Computed values

RhPS in P213; r²SCAN+rVV10; theoretical band-gap energy 1.69 eV
chalcopyrite CuInS2 in I-42d, #122; HSE06 hybrid DFT; theoretical band-gap energy 1.22 eV [observed: band gap = 1.54 eV (chalcopyrite, 298 K)]
monoclinic SnSi2O6 in C2/c, #15; an optimally tuned hybrid with spin-orbit coupling; theoretical band-gap energy 6.97 eV
BaAlF5 in P212121; HSE06 hybrid DFT; theoretical band-gap energy 10.01 eV